Computed values

[r²SCAN] (001) surface of C-containing Si at −1.5% strain and a relative Br chemical potential of −0.48 eV: surface energy = 0.840 J/m², clearing potential = -1.05 eV, mean surface stress = 0.00138 N/m, distance to a phase boundary = 0.55 eV, segregation energy = -0.260 eV